{"compound": "SbSe3Sn", "space_group": "P21/m, No. 11", "method": "r2SCAN+rVV10", "lightness in the CIE L*a*b* color space": 75, "CIE a*": 1, "CIELAB b*": -1, "colour coordinate C* (CIELAB)": 2}
{"compound": "Ba4Bi2N", "space_group": "I4/mmm", "method": "r2SCAN+rVV10", "number of 5p electrons per barium atom in filled states": 6.0, "occupied Ba 5p band center relative to the Fermi level [eV]": -13.13, "number of 6s electrons per bismuth atom in filled states": 1.8, "occupied Bi 6s band center relative to the Fermi level [eV]": -9.25, "number of 6p electrons per bismuth atom in filled states": 4.7, "occupied Bi 6p band center relative to the Fermi level [eV]": -0.70}
{"compound": "In4LaS8Sn", "space_group": "R3m, No. 160", "method": "r2SCAN+rVV10", "plasma frequency ωp [eV]": 1.97, "rms electron group velocity at EF [×10⁵ m/s]": 4.81, "ρ0λ product [×10⁻¹⁶ Ω m²]": 63.1, "ωp,min [eV]": 1.54, "largest intraband plasma frequency [eV]": 2.64, "resistivity–mean free path product along the best axis [×10⁻¹⁶ Ω m²]": 38.9}
{"compound": "C16H12N6Pd", "space_group": "P21/c, No. 14", "method": "r2SCAN+rVV10 shifted to the HSE06 gap", "refractive index n in the crystallographic c direction at λ = 589 nm": 1.79, "n (E ∥ b, λ = 589 nm)": 1.93, "n(589 nm) for E ⊥ bc": 2.32}